{"compound": "rhombohedral Mg₄Rh₃Ni", "space_group": "R3̄m", "system": "neutral Rh-site vacancy (8-fold site), 32-atom supercell", "method": "PBEsol+DMFT", "long-time d-shell moment in the paramagnet (maximum over sites) [μB]": 0.366, "maximum instantaneous local moment of a d shell [μB]": 0.972}
{"compound": "monoclinic KCr₃S₅", "space_group": "C2/m", "system": "substitutional Cd impurity at the Cr site (site 1 of 4), substitution level 1/12", "method": "PBEsol+DMFT", "remark": "not the ground state", "long-time d-shell moment in the paramagnet (maximum over sites) [μB]": 3.144, "maximum instantaneous local moment of a d shell [μB]": 3.351}
{"compound": "pyrite-type PdN₂", "method": "PBEsol+DMFT", "long-time d-shell moment in the paramagnet (maximum over sites) [μB]": 0.000, "maximum instantaneous local moment of a d shell [μB]": 0.927}
{"compound": "tetragonal MnPd₃Ga₂", "space_group": "P4/mmm", "system": "neutral antisite Ga on the Mn sublattice, 24-atom supercell", "method": "PBEsol+DMFT", "long-time d-shell moment in the paramagnet (maximum over sites) [μB]": 4.024, "maximum instantaneous local moment of a d shell [μB]": 4.096}
{"compound": "(101̄1)-oriented rhombohedral Mn₃Ga₄ surface", "space_group": "R3̄m", "system": "3.5 Å thick film", "method": "PBEsol+DMFT", "long-time d-shell moment in the paramagnet (maximum over sites) [μB]": 3.736, "maximum instantaneous local moment of a d shell [μB]": 3.833}
{"compound": "monoclinic TiBrClI", "space_group": "P2₁/m", "method": "PBEsol+DMFT", "long-time d-shell moment in the paramagnet (maximum over sites) [μB]": 0.558, "maximum instantaneous local moment of a d shell [μB]": 1.454, "quasiparticle mass enhancement": 1.573}
{"compound": "(112̄0)-oriented hexagonal NbPtGe surface", "space_group": "P6̄m2", "system": "6.5 Å thick film", "method": "PBEsol+DMFT", "long-time d-shell moment in the paramagnet (maximum over sites) [μB]": 0.278, "maximum instantaneous local moment of a d shell [μB]": 1.784, "quasiparticle mass enhancement": 1.139}
{"compound": "trigonal Co₃Ag₂Cu₃", "space_group": "P3m1", "method": "PBEsol+DMFT", "long-time d-shell moment in the paramagnet (maximum over sites) [μB]": 1.252, "maximum instantaneous local moment of a d shell [μB]": 1.755}
{"compound": "trigonal La₃CoGa₃Ge₂", "space_group": "P31m", "system": "neutral antisite Ga on the La sublattice, 27-atom supercell", "method": "PBEsol+DMFT", "long-time d-shell moment in the paramagnet (maximum over sites) [μB]": 0.317, "maximum instantaneous local moment of a d shell [μB]": 1.492}
{"compound": "hexagonal LaNiSb", "space_group": "P6₃/mmc", "method": "PBEsol+DMFT", "long-time d-shell moment in the paramagnet (maximum over sites) [μB]": 0.053, "maximum instantaneous local moment of a d shell [μB]": 0.966}
{"compound": "(100)-oriented tetragonal Zr₂TiGa₂ surface", "space_group": "P4/mbm", "system": "10.5 Å thick film", "method": "PBEsol+DMFT", "long-time d-shell moment in the paramagnet (maximum over sites) [μB]": 0.768, "maximum instantaneous local moment of a d shell [μB]": 1.764, "quasiparticle mass enhancement": 1.332}
{"compound": "La2Ru3Co", "space_group": "R-3m", "system": "neutral O interstitial, 24-atom cell", "method": "PBEsol+DMFT", "long-time d-shell moment in the paramagnet (maximum over sites) [μB]": 0.545, "maximum instantaneous local moment of a d shell [μB]": 1.581}
{"compound": "orthorhombic La₄Ti₂Zn₂Bi₃AsO₄", "space_group": "Fmm2", "method": "PBEsol+DMFT", "long-time d-shell moment in the paramagnet (maximum over sites) [μB]": 0.578, "maximum instantaneous local moment of a d shell [μB]": 1.765, "quasiparticle mass enhancement": 1.369}
{"compound": "(100)-oriented tetragonal SrNbO₃ surface", "system": "8.5 Å thick film", "method": "PBEsol+DMFT", "long-time d-shell moment in the paramagnet (maximum over sites) [μB]": 0.434, "maximum instantaneous local moment of a d shell [μB]": 1.508, "quasiparticle mass enhancement": 1.546}
{"compound": "θ-TaN", "space_group": "P-6m2", "system": "Rh substituting for Ta, 1 in 18", "method": "PBEsol+DMFT", "long-time d-shell moment in the paramagnet (maximum over sites) [μB]": 0.050, "maximum instantaneous local moment of a d shell [μB]": 1.214}
{"compound": "hexagonal Mn₂Ge", "space_group": "P6̄2m", "method": "PBEsol+DMFT", "long-time d-shell moment in the paramagnet (maximum over sites) [μB]": 2.993, "maximum instantaneous local moment of a d shell [μB]": 3.274}
{"compound": "tetragonal Mn₂CoNi", "space_group": "I4̄m2", "method": "PBEsol+DMFT", "long-time d-shell moment in the paramagnet (maximum over sites) [μB]": 2.122, "maximum instantaneous local moment of a d shell [μB]": 2.785}
{"compound": "1T-VS₂", "space_group": "P3̄m1", "system": "substitutional F impurity at the S site, dopant: F, 5.56%", "method": "PBEsol+DMFT", "long-time d-shell moment in the paramagnet (maximum over sites) [μB]": 0.695, "maximum instantaneous local moment of a d shell [μB]": 1.907}
{"compound": "orthorhombic HfNb₂IrO₈", "space_group": "Cmmm", "system": "neutral antisite Hf on the Nb sublattice, 24-atom supercell", "method": "PBEsol+DMFT", "long-time d-shell moment in the paramagnet (maximum over sites) [μB]": 0.139, "maximum instantaneous local moment of a d shell [μB]": 1.417}
{"compound": "VPdS2", "space_group": "P-6m2", "system": "(11-20) surface, 4.6 Å film", "method": "PBEsol+DMFT", "long-time d-shell moment in the paramagnet (maximum over sites) [μB]": 0.599, "maximum instantaneous local moment of a d shell [μB]": 1.879, "quasiparticle mass enhancement": 1.399}
{"compound": "hexagonal NiCl₂", "space_group": "P6₃mc", "system": "two-dimensional (2D) nanosheet, 1 ML", "method": "PBEsol+DMFT", "long-time d-shell moment in the paramagnet (maximum over sites) [μB]": 1.871, "maximum instantaneous local moment of a d shell [μB]": 1.905}
{"compound": "tetragonal Ta₂Pt₉Ni", "space_group": "P4/mmm", "method": "PBEsol+DMFT", "long-time d-shell moment in the paramagnet (maximum over sites) [μB]": 0.840, "maximum instantaneous local moment of a d shell [μB]": 1.045}
{"compound": "YMnC2", "space_group": "P63/mmc", "system": "neutral C vacancy, 32-atom cell", "method": "PBEsol+DMFT", "long-time d-shell moment in the paramagnet (maximum over sites) [μB]": 2.526, "maximum instantaneous local moment of a d shell [μB]": 2.958}
{"compound": "triclinic BaVSnF₆", "space_group": "P1", "method": "PBEsol+DMFT", "long-time d-shell moment in the paramagnet (maximum over sites) [μB]": 2.953, "maximum instantaneous local moment of a d shell [μB]": 2.997}
{"compound": "AlB2-type CrB2", "space_group": "P6/mmm", "method": "PBEsol+DMFT", "long-time d-shell moment in the paramagnet (maximum over sites) [μB]": 1.058, "maximum instantaneous local moment of a d shell [μB]": 2.147}
{"compound": "tetragonal Ti₃RhZn₂", "space_group": "P4mm", "method": "PBEsol+DMFT", "long-time d-shell moment in the paramagnet (maximum over sites) [μB]": 0.131, "maximum instantaneous local moment of a d shell [μB]": 1.690, "quasiparticle mass enhancement": 1.176}
{"compound": "tetragonal Ru₃NiAl₄", "space_group": "I4/mmm", "system": "substitutional Pt impurity at the Ni site, substitution level 1/4", "method": "PBEsol+DMFT", "long-time d-shell moment in the paramagnet (maximum over sites) [μB]": 0.094, "maximum instantaneous local moment of a d shell [μB]": 1.365}
{"compound": "orthorhombic Cu₂FeGeSe₄", "space_group": "Fmm2", "method": "PBEsol+DMFT", "long-time d-shell moment in the paramagnet (maximum over sites) [μB]": 3.024, "maximum instantaneous local moment of a d shell [μB]": 3.126}
{"compound": "monoclinic V₃TeSe₅", "space_group": "Cm", "method": "PBEsol+DMFT", "long-time d-shell moment in the paramagnet (maximum over sites) [μB]": 0.589, "maximum instantaneous local moment of a d shell [μB]": 1.945, "quasiparticle mass enhancement": 1.445}
{"compound": "monoclinic CaRuBi₂O₈", "space_group": "P2/m", "system": "substitutional N impurity at the O site (site 1 of 3), substitution level 1/16", "method": "PBEsol+DMFT", "long-time d-shell moment in the paramagnet (maximum over sites) [μB]": 1.899, "maximum instantaneous local moment of a d shell [μB]": 2.359}
{"compound": "tetragonal TiFePt₁₄", "space_group": "P4/mmm", "system": "neutral Pt-site vacancy (site 4 of 5), 32-atom supercell", "method": "PBEsol+DMFT", "remark": "doubtful: differences from other cells or methods may come from unequal k-meshes, smearings or other settings", "long-time d-shell moment in the paramagnet (maximum over sites) [μB]": 2.853, "maximum instantaneous local moment of a d shell [μB]": 2.999}
{"compound": "tetragonal Fe₃Pt₄Cu", "space_group": "P4/mmm", "system": "substitutional Cr impurity at the Fe site (site 1 of 2), dopant: Cr, 16.7%", "method": "PBEsol+DMFT", "long-time d-shell moment in the paramagnet (maximum over sites) [μB]": 2.778, "maximum instantaneous local moment of a d shell [μB]": 3.260}